Simulation summary

With r²SCAN+rVV10, we obtain for one adsorbed Zn atom on an Mo(110) substrate a minimum adatom–Mo distance in the ground-state adsorption geometry of 2.58 Å, an adsorption height at the most stable site, measured from the clean surface's topmost atom of 1.99 Å, a QTAIM (Bader) charge at the minimum-energy site of -0.10 e and an adatom spin moment magnitude (Hirshfeld) at the preferred adsorption site of 0.00 μ_B.